First-principles data

With r2SCAN on r2SCAN+rVV10 geometries, we obtain for an S atom (bonded to H and C, and to Zn of the surface) of intact adsorbed EtSH on ZnO(10-10) (wurtzite), fluorinated, 11.9 F per square nanometre (at a coverage of 0.75/nm²) (remark: the surface is metastable, as it has a lower form; a bond of the surface opens) a net Bader charge of the sulfur atom in the ground state of -0.02 e, a net Bader charge of the core-ionized sulfur atom, core-hole charge included of -0.07 e and an increase in the adsorbate's Bader electron population with the core hole (an overestimate of the charge transfer) of 0.23. With r2SCAN on r2SCAN+rVV10 geometries, we obtain for an S atom (in SH; bonded to H, and to 3 La of the surface) of reacted H2S (split into SH (on La) and H (on O)) on bare h-La2O3(0001) (at a coverage of 0.83/nm²) (remark: other products may be lower) a net Bader charge of the sulfur atom in the ground state of -0.70 e. With DFT (r2SCAN), we obtain for P on S's site next to Re on Mo's site in 2H-MoS2 (P63/mmc) (2H polytype, at the measured lattice, charge 0) a S Bader charge averaged over 3 atoms located 2.5 Å from the center of the defect of -0.57 e, a Mo Bader charge averaged over 2 atoms located 2.5 Å from the center of the defect of 1.17 e, a S Bader charge averaged over 4 atoms located 3.4 Å from the center of the defect of -0.59 e, a net atomic charge from Bader analysis for one Mo atom 3.4 Å from the center of the defect of 1.26 e, a S Bader charge averaged over 2 atoms located 4.0 Å from the center of the defect of -0.63 e and a Mo Bader charge averaged over 2 atoms located 4.1 Å from the center of the defect of 1.25 e. With DFT (r2SCAN), we obtain for S on O's site next to Zn on Ga's site in beta-Ga2O3 (C2/m) (charge -1, on the O site with 3 Ga at 1.84 to 1.94 Å and the Ga site with 4 O at 1.84 to 1.87 Å, atom: S with 1 Zn at 2.21 Å, 2 Ga at 2.25 Å and 4 O at 2.85 to 2.86 Å, part of the defect) a net Bader charge on S in the ground state of -0.98 e. With r2SCAN on r2SCAN+rVV10 geometries, we obtain for an S atom (bonded to 2 H, and to Hf of the surface) of intact adsorbed H2S on fluorinated monoclinic HfO2(-111), with 18.3 F per nm² (coverage 0.76 per nm²) (remark: the surface is metastable, as it has a lower form; a bond of the surface opens) a net Bader charge of the sulfur atom in the ground state of 0.00 e, a net Bader charge of the core-ionized sulfur atom, core-hole charge included of -0.05 e and an increase in the adsorbate's Bader electron population with the core hole (an overestimate of the charge transfer) of 0.18. Calculations on an S atom (bonded to H and C, and to Zr of the surface; donating an H bond to O) of intact adsorbed BuSH on hydroxylated monoclinic ZrO2 (-111) facet with 4.5 μ-OH groups per nm² (at a coverage of 0.75/nm²) with r2SCAN on r2SCAN+rVV10 geometries (remark: at best metastable, as a reacted form is lower; a bond of the surface opens) yield a net Bader charge of the sulfur atom in the ground state of -0.30 e, a net Bader charge of the core-ionized sulfur atom, core-hole charge included of -0.19 e and an increase in the adsorbate's Bader electron population with the core hole (an overestimate of the charge transfer) of 0.23. Calculations on a defect pair of arsenic-site sulfur and an arsenic vacancy in CuAu-I ordered In0.5Ga0.5As (In and Ga in alternate (001) planes (the real alloy is mostly random), charge 0, atom: S with 2 Ga at 2.41 to 2.42 Å and 1 In at 2.58 Å, part of the defect) with DFT (r2SCAN) yield a net Bader charge on S in the ground state of -0.86 e. Calculations on an S atom (in a molecule with no bond to the surface; bonded to H and C) of intact adsorbed HexSH on Ru(0001), with a full layer of H in fcc hollows (coverage 0.99 per nm²) with r2SCAN on r2SCAN+rVV10 geometries yield a net Bader charge of the sulfur atom in the ground state of 0.03 e, a net Bader charge of the core-ionized sulfur atom, core-hole charge included of -0.01 e and an increase in the adsorbate's Bader electron population with the core hole (an overestimate of the charge transfer) of 0.37. Calculations on interstitial S in ZrSi2 (Cmcm) (most stable site, S takes a site of Si and pushes that atom out, S next to 3 Si and 4 Zr, host Si displaced off the lattice sites) with DFT (r2SCAN) yield a partial charge on sulfur from Bader analysis of -1.20 e and a QTAIM atomic basin volume of S of 18.9 Å³. Calculations on a surface S atom (bonded to Ge, and to Mo of the adsorbate; 0.1 Å above the adsorbate-free surface's top heavy atom) beside the adsorbed product of the step S-H* + MoO2Cl2 → S-MoO2Cl* + HCl on (2×1)-reconstructed Ge(100) surface with one Ge–SH and one Ge–H per dimer, all Ge–SH on the same side of the row (at a coverage of 0.78/nm²) with r2SCAN on r2SCAN+rVV10 geometries (remark: the product may have lower forms) yield a net Bader charge of the sulfur atom in the ground state of -0.66 e. With DFT (r2SCAN), we obtain for zinc-site aluminum in zinc-blende SZn (No. 216) (defect charge of +1) a S Bader charge averaged over 4 atoms located 2.3 Å from the center of the defect of -1.17 e and a Zn Bader charge averaged over 11 atoms located 3.8 Å from the center of the defect of 0.94 e. Calculations on interstitial sulfur diffusion in CMo2 (No. 60) (ground state S on a C site with the C kicked out, highest saddle point for migration along [001], S coordinated by 5 Mo and 2 C, host Mo displaced from lattice sites) with DFT (r2SCAN) yield a partial charge on sulfur from Bader analysis of -0.85 e and a QTAIM atomic basin volume of S of 13.7 Å³. With DFT (r2SCAN), we obtain for interstitial S in TiSi2 (Fddd) (another low site, S takes a site of Si and pushes that atom out, S next to 5 Ti and 7 Si, host Si displaced off the lattice sites, 0.06 Å from the nearest ideal Si site) a partial charge on sulfur from Bader analysis of -1.15 e and a QTAIM atomic basin volume of S of 17.5 Å³.